Task: estimate the evGW0@r2SCAN result for CsCuCdS2 (space group Cmme).
Answer: calculated band gap 3.43 eV

Task: estimate the DFT-LDA result for an I atom occupying a Te lattice site (next to 1 Cd and 3 Mg) in Cd3Mg3S4Te2 (space group P3m1) (1 of 8 replaced) (remark: doubtful: it includes the strain energy of another functional's geometry).
Answer: substitution energy 0.04 eV

Task: estimate the r²SCAN result for a neutral Hf monovacancy in AlMn4Hf (space group F-43m) (relative to the pure elements, supercell of 24 atoms) (remark: doubtful).
Answer: formation energy 4.42 eV

Q: What does r²SCAN give for a two-dimensional (2D) nanosheet of PbBaI?
A: The ionization potential is 4.58 eV.

Task: estimate the PBEsol+DMFT result for a Rh atom occupying a Mo lattice site in 3R-MoS2 (dopant: Rh, 14.3%).
Answer: largest lasting moment of a d shell in the paramagnet 0.159 μB and largest instantaneous moment of a d shell 1.742 μB

Q: What does DFT-LDA give for Pb substituting for In in Mg6InSn (space group P4/mmm) (1 in 8) (remark: doubtful)?
A: The density of states within about 0.4 eV of the Fermi level is 0.431 states/eV per atom.

Q: What does r2SCAN+D3(BJ) give for a two-dimensional (2D) nanosheet of Pd2PtTe3Se3 (space group R3) (1L)?
A: The cleavage energy is 0.68 J/m2.

Task: estimate the PET-OMAD-S (machine-learned potential) result for Cu5PdY6 (space group Cmmm) (remark: without LO-TO splitting).
Answer: highest zone-center phonon 172 cm-1

Task: estimate the GGA-PBEsol result for the AgNa2PO4(100) surface (space group I-42m) (thickness t = 7.2 Å).
Answer: calculated band gap 0.32 eV

Q: What does OFR2 give for a neutral In vacancy (next to 3 Ca, 6 In and 3 Pd) in CaPdIn4 (space group P21/m) (24-atom cell)?
A: The density of states within about 0.4 eV of the Fermi level is 0.438 states/eV per atom.

Task: estimate the vdW-DF-C09 result for a Mg atom occupying a Cu lattice site in cubic Cu3N (1 of 24 replaced).
Answer: calculated widest gap near the Fermi level 0.239 eV and calculated gap between filled and empty levels 0.000 eV
Measurements on undoped Cu3N (anti-ReO3, Pm-3m) find an optical gap of 1.92 eV (UV-vis absorption).

Task: estimate the HSE result for Al4Sc3YO12 (space group Pm).
Answer: formation energy -3.43 eV/atom

Task: estimate the PBEsol+U result for Cd substituting for V in MgV2O4 (space group I41/amd) (1 in 8).
Answer: density of states within about 0.4 eV of the Fermi level 0.171 states/eV per atom, spin polarisation near the Fermi level 42.02 %, net spin moment of the cell 1 μB and largest spin moment on one atom 1.845 μB

Q: What does MACE-MPA-0 (machine-learned potential) give for a Si atom occupying a Sn lattice site in SnAuSb2 (space group I-42d) (1 of 8 replaced)?
A: The substitution energy is 0.37 eV.

Task: estimate the PBEsol+U result for a Se atom occupying a S lattice site in Zn2HgMgS4 (space group I-42m) (1 of 16 replaced).
Answer: calculated widest gap near the Fermi level 1.531 eV and calculated gap between filled and empty levels 1.531 eV

Q: What does rev-vdW-DF2 give for As2S3 (space group C2) (remark: doubtful)?
A: The lattice constant a is 11.35 Å, the lattice constant b is 4.255 Å and the lattice constant c is 5.396 Å.